Computed values

ωB97M-V//ωB97X-D3(BJ) predicts that the gas-phase dissociation GaMeCl2 → GaMeCl + Cl (remark: not checked against measurements) has a bond dissociation energy at 0 K of 4.38 eV. ωB97M-V//ωB97X-D3(BJ) gives the unimolecular gas-phase decomposition of C3F3 to CF2C + CF (parent molecule: trifluoropropargyl radical) (remark: not checked against measurements) a bond dissociation energy at 0 K of 5.18 eV. PBE0-D3(BJ)//ωB97X-D3(BJ) gives Cl atom loss from gaseous AlCl(OH)2 to form Al(OH)2 (remark: not checked against measurements) a bond dissociation energy at 0 K of 4.96 eV. B2GP-PLYP-D3(BJ)//ωB97X-D3(BJ) predicts that the gas-phase dissociation Al(CH2Ph)Cl2 → Al(CH2Ph)Cl + Cl (remark: not checked against measurements) has a bond dissociation energy at 0 K of 5.01 eV. ωB97M-V//ωB97X-D3(BJ) gives H atom loss from gaseous IrHCl to form IrCl (remark: not checked against measurements) a bond dissociation energy at 0 K of 2.83 eV. CCSD(T)//ωB97X-D3(BJ) gives the gas-phase dissociation Mo(allyl)(CO) → Mo(CO) + allyl (remark: not checked against measurements; some of this molecule's thresholds have a large triples correction; a ground state's spin is unsure) a bond dissociation energy at 0 K of 3.13 eV. B2GP-PLYP-D3(BJ)//ωB97X-D3(BJ) predicts that the gas-phase dissociation AlMe(NCO) → Al(NCO) + CH3 (remark: not checked against measurements) has a bond dissociation energy at 0 K of 1.50 eV. CCSD(T)//ωB97X-D3(BJ) predicts that the gas-phase dissociation SiMe2(OSiMe3) → SiMe2 + OSiMe3 (remark: not checked against measurements) has a bond dissociation energy at 0 K of 4.61 eV. B2GP-PLYP-D3(BJ)//ωB97X-D3(BJ) gives H atom loss from gaseous PO2H to form PO2 (remark: not checked against measurements) a bond dissociation energy at 0 K of 3.34 eV. B2GP-PLYP-D3(BJ)//ωB97X-D3(BJ) predicts that S atom loss from gaseous CoS2 to form CoS (remark: not checked against measurements; a ground state's spin is unsure) has a bond dissociation energy at 0 K of 2.55 eV. r2SCAN-D4//ωB97X-D3(BJ) gives the unimolecular gas-phase decomposition of Rh(CO)(NO) to Rh(NO) + CO (remark: not checked against measurements) a bond dissociation energy at 0 K of 2.37 eV. ωB97M-V//ωB97X-D3(BJ) gives F atom loss from gaseous RuO3F to form RuO3 (remark: not checked against measurements) a bond dissociation energy at 0 K of 2.85 eV.